First-principles data

vdW-DF-C09 run on Br2 I2 Li1 Mn1 Na1 (space group C2, monoclinic) (remark: doubtful) finished: conduction-band effective mass = 8.89 m₀
WC run on ordered Ba₀.₅Ca₁.₅ZnNSb (space group Pm, monoclinic) (remark: doubtful: the gap is so narrow that the bands may be inverted) finished: conduction-band effective mass = 0.76 m₀
r²SCAN+D3(BJ) run on Ga3 S2 Se1 (space group Cm, monoclinic) finished: conduction-band effective mass = 0.21 m₀
HISS run on Ac1 As1 Li3 P1 (space group C2/m, monoclinic) (remark: doubtful) finished: conduction-band effective mass = 0.34 m₀
r²SCAN+D3(BJ) run on S2 Sb2 Te1 (space group R3m, rhombohedral), nanosheet, 1-layer slab finished: conduction-band effective mass = 0.20 m₀
DFT (r2SCAN) run on Br6 Cr1 Li1 Rb2 (space group P3̄m1, trigonal) (remark: doubtful) finished: conduction-band effective mass = 1.50 m₀
HISS run on Al2 Ga3 N1 P4 (space group Cm, monoclinic) (remark: doubtful) finished: conduction-band effective mass = 0.23 m₀
hybrid DFT (HSE06) run on Cd1 Cs2 Ge1 O2 S2 (space group C2, monoclinic) finished: conduction-band effective mass = 0.36 m₀
DFT (PBEsol) run on Ba2ZnSb2 (space group Cmc21) (remark: doubtful: the gap is so narrow that the bands may be inverted) finished: conduction-band effective mass = 0.36 m₀
DFT (LDA) run on ordered ZrS₁.₅Se₀.₅ (space group Pmn2₁, orthorhombic) finished: conduction-band effective mass = 0.67 m₀
DFT (LDA) run on Nb1 Se4 Y1 (space group I4₁/a, tetragonal) (remark: doubtful: the gap is so narrow that the bands may be inverted) finished: conduction-band effective mass = 1.07 m₀
SOGGA run on Bi1 Sc1 Te3 (space group R3m, rhombohedral) finished: conduction-band effective mass = 0.95 m₀
DFT (PBEsol) run on Al1 Ga3 N6 Sc2 (space group Cmmm, orthorhombic) finished: conduction-band effective mass = 0.26 m₀
LDA (VWN) run on Sc2InN3 (space group I4/mmm) (remark: doubtful) finished: conduction-band effective mass = 0.28 m₀
DFT (r2SCAN) run on Al5InGa2P2As6 (space group Cm) finished: conduction-band effective mass = 0.13 m₀
DFT (r2SCAN) run on ordered BeZn₂.₅Hg₁.₅Te₅ (space group Pm, monoclinic) finished: conduction-band effective mass = 0.09 m₀